A (110)-cut slab of ZnO (≈10-Å-thick layer) was studied in revPBE, where its ionization potential equals 5.85 eV. Within DFT-LDA, the (100) surface of epsilon-Cu3Sn [#59] (thickness t = 4.3 Å) is found to have a density of states within about 0.2 eV of the Fermi level of 0.492 states/eV per atom. The C_N defect (site 1 of 5) in YSc3AlN5 [#160] (substituted fraction x = 1/15) was studied in r²SCAN+D3(BJ) (remark: doubtful: the moment doesn't fit the electron count, so bands are partly filled on this k-mesh), where its net spin moment of the cell equals 0.818 μB and its largest spin moment on one atom equals 0.362 μB. Within DFT (PBEsol), the (11-20) surface of HgSnN2 [#160] (thickness t = 5.4 Å) is found to have an ionization potential of 5.11 eV. The (110) surface of LaH3 [Fm-3m] (5.9 Å film) was studied in DFT (PBE), where its ionization potential equals 2.66 eV. The Va_Ti^{0} defect (site 2 of 2) in Hf2Ti3CN4 [#166] (40 atoms per supercell) was studied in DFT (PBEsol), where its density of states within about 0.4 eV of the Fermi level equals 0.344 states/eV per atom. Within PET-OMat-S (machine-learned potential), Sn substituting for Sb in pyrargyrite (Ag3SbS3) [R3c] (1 in 6) is found to have a substitution energy of 0.01 eV. Within DFT (PBEsol), the C_i^{0} defect in CrAsBr [#160] (24 atoms per supercell) (remark: doubtful) is found to have a largest spin moment on one atom of 2.705 μB.